Simulation summary

Task: estimate the DFT-r2SCAN result for polar orthorhombic (Pca21) ZrO2 with Ce on 12.5% of the cation sites (film orientation (111), biaxial strain +2%, one Zr28Ce4O64 SQS, switching path: uniform, via tetragonal) (remark: the same calculation in r2SCAN+rVV10 missed its lab check; probably an upper bound; real films switch at far lower fields).
Answer: ideal coercive field from the steepest point of the switching energy profile, forward 4.6 MV/cm and intrinsic coercive field for backward switching, from the steepest slope of the energy path 4.3 MV/cm

Task: estimate the r2SCAN+rVV10 result for one P atom on a suspended h-BN monolayer with a N-centred tetravacancy (the N and its three nearest neighbours removed) (remark: r2SCAN+rVV10 missed the one such barrier measured; the atom falls into the opening, which then holds it; a hop in from further out wasn't calculated; leaving the opening costs more).
Answer: activation energy for crossing the sheet from the site where it lands 0.00 eV

Task: estimate the DFT-r2SCAN result for P on Al's site in wurtzite AlN in P63mc (net spin 1 μB at charge -1 and 0 μB at charge -2) (remark: one charge is never the lowest (negative U); such values missed their lab check).
Answer: Franck–Condon shift dFC in charge state -1, from the geometry of charge state -2 0.86 eV, Huang-Rhys parameter for charge state -1, from the relaxed geometry of charge state -2 15, effective vibrational quantum ħΩ at charge -1 along the generalized coordinate Q between charge states -1 and -2 51 meV, Franck–Condon shift dFC in charge state -2, from the geometry of charge state -1 0.94 eV, Huang-Rhys parameter for charge state -2, from the relaxed geometry of charge state -1 16 and effective vibrational quantum ħΩ at charge -2 along the generalized coordinate Q between charge states -1 and -2 52 meV

Q: What does G0W0@ωB97X-D3(BJ)//ωB97X-D3(BJ) give for gaseous TaCl3(OH) (name: trichloro(hydroxo)tantalum) (remark: not checked against measurements)?
A: The binding energy of occupied level 7, counted from the highest, with levels of like energy grouped is 12.8 eV, the binding energy of occupied level 8, counted from the highest, with levels of like energy grouped is 13.2 eV, the binding energy of occupied level 9, counted from the highest, with levels of like energy grouped is 13.4 eV, the binding energy of occupied level 10, counted from the highest, with levels of like energy grouped is 13.8 eV, the binding energy of occupied level 11, counted from the highest, with levels of like energy grouped is 14.0 eV and the binding energy of occupied level 12, counted from the highest, with levels of like energy grouped is 14.0 eV.

Task: estimate the DFT-r2SCAN result for an In atom (bonded to 6 O; 3.35 Å from the defect) at an O vacancy holding one H (charge -1; as H on metal; the missing O was bonded to 2 In and 1 Zn; nearest metals In at 1.5 Å, In at 1.8 Å, Zn at 2.1 Å, Ga at 3.3 Å and Zn at 3.5 Å) in low-density a-InGaZnO4 model with ρ = 5.24 g·cm⁻³ (remark: not checked against measurements; a learned potential made the glass; it may ionize in a larger cell; metals trap two of the electrons, and in HSE06 such forms are almost never as stable as charge +1; without the cell's charged background, about 0.2 eV higher per unit of positive charge; with the core hole its sign may differ).
Answer: initial-state In 1s core-level binding energy shift relative to the In average in the defect-free film -0.11 eV and initial-state In 1s core-level shift (CLS) from the same atom's binding energy in the pristine structure 0.03 eV

Q: What does rev-vdW-DF2 give for an ordered monolayer of the amine C12H27N (R-NH2 → RNH2*, R = dodecyl) on bare SnO2(110) in the rutile structure (areal density 4.66 nm⁻², 2-molecule supercell) (remark: this kind of calculation missed its lab check; sensitive to the slab's thickness; not every molecule is bonded to the surface)?
A: The molecular layer thickness, taken as the vertical distance from the uncoated surface's top atom to the layer's top atom, H not counted is 13.5 Å.

Task: estimate the HSE06 on r2SCAN geometries result for yttrium oxide in #206 (C-type structure, [100] shear on the (011) plane, all other stress components zero) (remark: on a coarse k-mesh that may miss the band edges).
Answer: band gap at the r2SCAN maximum stress 4.94 eV

Q: What does DFT-HSE06 give for an Y-on-Zr substitution neighboring an Y-on-Zr substitution in zircon-type ZrSiO4 (most favourable atomic arrangement for each defect charge) (remark: not checked against measurements)?
A: The defect relaxation volume in charge state -1 at EF = E_VBM is 17.7 Å^3 and the relaxation volume (charge state -1, electron reservoir at the CBM) is 13.3 Å^3.

Task: estimate the DFT-HSE06 result for Sc on Si's site next to interstitial H in 4H-SiC in P63mc (on the quasi-cubic site of Si, net spin 1 μB at charge -1 and 0 μB at charge -2, in a metastable form at charge -1) (remark: one charge is never the lowest (negative U); such values missed their lab check).
Answer: 0 K emission peak width (FWHM) for capture of a CBM electron by the -1 charge state 0.51 eV and luminescence band width at 0 K for capture of a hole by the defect with charge -2 0.33 eV

Task: estimate the LAK on r2SCAN geometries result for an O atom (bonded to 2 In and 1 Ga; 2.89 Å from the defect) at interstitial H (charge -1; as H on metal; nearest metals Zn at 1.6 Å, In at 1.9 Å, Zn at 2.4 Å, Zn at 2.5 Å and Ga at 2.9 Å) in non-crystalline In–Ga–Zn oxide with [In]:[Ga]:[Zn] = 2:1:3 (remark: such values missed their lab check; a learned potential made the glass; usually not the lowest form at this charge).
Answer: nuclear quadrupole coupling constant C_Q of ¹⁷O 5.53 MHz

Q: What does r2SCAN+rVV10 give for ferroelectric orthorhombic (Pca2_1) Hf0.5Zr0.5O2(111) sandwiched between short-circuited Ir(111) electrodes (single-domain ordered-alloy film of 10 cation layers, abrupt interfaces, fcc-Ir coherently strained to the film, cubic fluorite as the polarization reference) (remark: the same calculation in HSE06 missed its lab check)?
A: The Φn (P pointing away from the interface) is 2.16 eV, the EC − EF at the interface that the polarisation points towards is 2.31 eV, the hole Schottky barrier height with polarization pointing away from the interface is 2.42 eV and the depth of the valence-band maximum below the electrode Fermi level (P toward the interface) is 2.28 eV.

Task: estimate the ωB97X-D3(BJ) result for the pre-reactive complex for the protonolysis reaction Sc(NH2)2Cl + NH3 → Sc(NH2)3 + HCl in the gas phase (singlet spin state).
Answer: S_rel (298 K, 1 bar, separated reactants as zero) -125.7 J/(mol K) and sum of Hirshfeld charges on the atoms of the first reactant -0.28 e

Q: What does r2SCAN on r2SCAN+rVV10 geometries give for a free-standing HfO2 slab (parent phase: cubic Fm-3m, orientation: (111), cation layers: 5) (1 HF adsorbed on each surface per 44 Å² cell) (remark: not checked against measurements)?
A: The energy of the parent bulk crystal relative to the bulk monoclinic (P21/c) phase is 233.2 meV per cation.

Q: What does RPBE//r2SCAN+rVV10 give for the etch step *RuO2 + *Cl → RuO2Cl(g) (the Ru is an adatom, and takes Cl from the terrace) on Ru(0001) whose terrace holds 1.0 Cl atoms per nm² (1.01 nm² slab cell) (remark: not checked against measurements; a structure isn't fully relaxed; its electronic state is in doubt)?
A: The E_act is 1.20 eV.

Q: What does DD-RSH-CAM give for a Te-on-P substitution in zinc-blende gallium phosphide in #216 (remark: this method missed its lab check)?
A: The highest stable charge state is 1 e and the lowest stable defect charge state is 0.00 e.

Q: What does transition-state theory with Eckart tunneling on ωB97M-V//ωB97X-D3(BJ) give for the gas-phase abstraction pathway from Ti(CH3)Cl3 + SiCl3 to Ti(CH3)Cl2 + SiCl4 (remark: not checked against measurements)?
A: The decadic logarithm of the reaction rate constant in cm³ per molecule per second at 100 °C in the high-pressure limit is -16.5, the decadic logarithm of the reaction rate constant in cm³ per molecule per second at 200 °C in the high-pressure limit is -16.3, the decadic logarithm of the reaction rate constant in cm³ per molecule per second at 300 °C in the high-pressure limit is -16.2 and the decadic logarithm of the reaction rate constant in cm³ per molecule per second at 400 °C in the high-pressure limit is -16.1.

Task: estimate the r2SCAN on HSE06 geometries result for a Cr-on-Mg substitution in magnesium oxide in #225 (charge 0, spin 2, about D4h symmetry, nucleus: O with 1 Cr at 2.07 Å and 5 Mg at 2.12 to 2.13 Å, 2.07 Å from the atom with the most spin, mean of 2 alike) (remark: in a test radical the isotropic part was over 25% off the all-electron value).
Answer: ¹⁷O A_iso -0.08 MHz and ¹⁷O anisotropic hfi parameter (A∥ − a)/2 0.92 MHz

Task: estimate the HSE06 (partly with r2SCAN force constants) + T-matrix and Boltzmann transport result for a La-on-Ga substitution in wurtzite gallium nitride in #186 (1 × 10²⁰ cm⁻³ defects in the +1 charge state, 1 unpaired electron each, excluding scattering by free carriers) (remark: the same calculation in r2SCAN missed its lab check on dopants that give free carriers; the defect's scattering is probably a little low; leaves out scattering by the defect's spin or reorientation; rough, as its electronic state depends on the k-points).
Answer: mean phonon scattering rate at 1 THz due solely to defect-induced IFC changes 0.53 ns⁻¹, mean phonon scattering rate at 1.5 THz due solely to defect-induced IFC changes 4.0 ns⁻¹, mean phonon scattering rate at 2 THz due solely to defect-induced IFC changes 45 ns⁻¹, mean phonon scattering rate at 3 THz due solely to defect-induced IFC changes 130 ns⁻¹, mean phonon scattering rate at 4 THz due solely to defect-induced IFC changes 78 ns⁻¹ and mean phonon scattering rate at 6 THz due solely to defect-induced IFC changes 59 ns⁻¹

Task: estimate the HSE06 (partly with r2SCAN force constants) + T-matrix and Boltzmann transport result for a Si-on-Zn substitution in zinc-blende ZnSe (charge state +2, free-carrier scattering neglected, defect concentration 1 × 10²⁰ cm⁻³) (remark: the same calculation in r2SCAN missed its lab check on dopants that give free carriers; the defect's scattering is probably a little low).
Answer: mean phonon relaxation rate due to defect scattering at 0.5 THz 0.034 ns⁻¹, mean phonon relaxation rate due to defect scattering at 1 THz 0.73 ns⁻¹, mean phonon relaxation rate due to defect scattering at 1.5 THz 11 ns⁻¹, mean phonon relaxation rate due to defect scattering at 2 THz 75 ns⁻¹ and mean phonon relaxation rate due to defect scattering at 3 THz 81 ns⁻¹

Task: estimate the RPBE//r2SCAN+rVV10 result for the ligand transfer F* + CF3COOH → CF3COO* + HF, which hands CF3COO to a top Li atom (originally bonded to 5 F) on (100) facet of LiF (1.18 nm² slab cell) (remark: r2SCAN+rVV10 missed its lab check on barriers; a lower path may exist; no saddle was found; the barrier may be largely the molecule's release from another site; the ligand ends on another atom).
Answer: E(TS) − E(adsorbed state) 0.93 eV

Task: estimate the DFT-PBEsol result for the band of the rock of CH2 bonded to two C (the 4th highest in wavenumber of 5 such; one mode per cell) at the reacting site after the step O-H* + Ir(EtCp)(cod) → O-Ir(cod)* + EtCpH (cod = 1,5-cyclooctadiene) on α-cristobalite SiO2(101) with 4.9 single silanols per nm² (1.6 nm² cell) (remark: not checked against measurements; another conformer than in r2SCAN+rVV10; the product may have lower forms; rough, from few k-points).
Answer: IR intensity per cell summed over both in-plane directions 2.8 km/mol

Q: What does r2SCAN+rVV10//rev-vdW-DF2 give for the SiCl2CH3* → CH3* + SiCl2* step on the ScSi(010) slab with Sc and Si in its terminating layer (bulk axis order c < a < b) (remark: the same calculation in rev-vdW-DF2 missed its lab check; only an estimate, as no saddle converged)?
A: The activation energy from the adsorbed reactant is 0.73 eV.

Task: estimate the LDA on r2SCAN+rVV10 geometries result for a shorted capacitor of polar (Pca21) ZrO2 (111) between Ru(0001) electrodes (6 cation planes thick, hcp Ru strained to fit the film, abrupt single-domain model, polarization counted from cubic fluorite, with 1 O removed for each outermost cation at its top interface, polarized toward the top interface) (remark: the same calculation in HSE06 missed its lab check).
Answer: Φn (P pointing away from the interface) 1.23 eV, EC − EF at the interface that the polarisation points towards 0.97 eV, hole Schottky barrier height with polarization pointing away from the interface 2.52 eV and depth of the valence-band maximum below the electrode Fermi level (P toward the interface) 2.79 eV

Q: What does RPBE on rescaled r2SCAN geometries give for an extra H atom in amorphous Ta4N (in one cell, at the most stable site, with nearby atoms Ta 1.92, Ta 1.99, Ta 2.00 Å away, without zero-point energy) (remark: not checked against measurements; a learned potential made the glass)?
A: The lowest site solution energy per atom referenced to gaseous H2 is -0.40 eV.